Simulation summary

HgSb2 (I41/amd), (110) surface, 10.3 Å film; LDA; work function 4.56 eV
Ni2In3 (P-3m1), Li on the Ni site, 1 out of 12; HSE06; density of states within about 0.4 eV of the Fermi level 0.260 states/eV per atom
La10ZnAgPb6 (P-31m); SevenNet-0 (machine-learned potential); shear modulus (Hill average) 9.06 GPa; Young's modulus (Hill average) 25.39 GPa; highest zone-centre vibration of the computed cell 100.9 cm⁻¹; Poisson's ratio (Hill average) 0.402; longitudinal speed of sound in a polycrystal 2.637 km/s; transverse speed of sound in a polycrystal 1.068 km/s
BeHgZn2Te4 (I-4), neutral Li in an interstitial position, vs. pure elements, 32 atoms/cell; HSE06 (remark: doubtful: it includes the strain energy of another functional's geometry); formation energy 0.54 eV
ZrSe2 (P4/nmm), Sb on the Se site (8-fold site), 1 out of 16; r2SCAN+D3(BJ)+SOC; substitution energy 2.24 eV
Ag9In2Bi (P4/mmm), neutral Ag vacancy (site 2 of 4), vs. pure elements, 24 atoms/cell; PBEsol; formation energy 0.74 eV
As2Se3 (C2/m), Ti substituting for As (3-fold site), 1 in 12; DD-RSH-CAM (remark: doubtful); calculated widest gap near the Fermi level 1.117 eV; calculated gap between filled and empty levels 1.117 eV [experimental value: undoped As2Se3 (amorphous): optical gap 1.75 eV (approximate)]
BaSrPt (F-43m), (110) surface, 5.3 Å film; r2SCAN+SOC; work function 2.40 eV
Nb2WSi3C6 (P3m1), As substituting for C (site 1 of 6), 1 in 24; HSE06; substitution energy 2.06 eV
Sn3SeTe2 (P-3m1), (11-20) surface, 4.4 Å film; PBEsol; electron affinity 3.74 eV
Ir5Rh4 (Immm), (001) surface, 22.8 Å film; PBEsol; surface energy 3.22 J/m2
La6RhCo2 (P-31m), (11-20) surface, 13.9-Å-thick slab; r2SCAN; density of states within about 0.2 eV of the Fermi level 0.957 states/eV per atom
HfNi8 (I4/mmm), (100) surface, 7.6-Å-thick slab; vdW-DF-C09 (remark: doubtful: it includes the strain energy of another functional's geometry); surface energy 3.26 J/m2
SrCoRuGe2 (I-4m2), (100) surface, 8.2-Å-thick slab; r2SCAN; surface energy 1.52 J/m2
Y3AlC (Pm-3m), B substituting for C, 1 in 8; HSE06; calculated gap between filled and empty levels 0.000 eV
RbKNaReO4 (I-4); MACE-MPA-0 (machine-learned potential); elastic constant C44 14.01 GPa; highest zone-centre vibration of the computed cell 807.8 cm⁻¹; Poisson's ratio (Hill average) 0.289; longitudinal speed of sound in a polycrystal 3.602 km/s; transverse speed of sound in a polycrystal 1.962 km/s; elastic Debye temperature 245.3 K
PdNi3Se6 (R3), neutral Pd interstitial, 30-atom cell, from the pure elements; r2SCAN+rVV10; formation energy 0.05 eV
Rb2KTcO4 (I-4), (100) surface, 15.8-Å-thick slab; r2SCAN; electron affinity 2.42 eV
CuAuF5 (C2/c); M06-2X; calculated widest gap near the Fermi level 7.348 eV; calculated gap between filled and empty levels 7.348 eV; largest spin moment on one atom 0.892 μB
Hf2CrIn (P4/mmm), (110) surface, 9.2-Å-thick slab; PBEsol; density of states within about 0.2 eV of the Fermi level 1.159 states/eV per atom
Pd4Ni2Pt3 (Fmm2); LDA (remark: doubtful: it includes the strain energy of another functional's geometry); energy of mixing from Pd4Ni5 and Pd4Pt5 in the I4/mmm structure -12.55 meV/atom
Ba8CaSe3Te6 (P31m); r2SCAN+D4 (remark: doubtful: it includes the strain energy of another functional's geometry); energy of mixing from Ca3SeTe2 and Ba3SeTe2 in the P-3m1 structure 19.01 meV/atom
ScGeSe3 (Cmc21); HSEsol; calculated band gap 0.00 eV
Bi2Te3 (Pnma); rVV10; formation energy -0.17 eV/atom [experimental value: Bi2Te3 (R-3m): formation enthalpy -18.75 kcal/mol (298 K, thermochemical measurement)]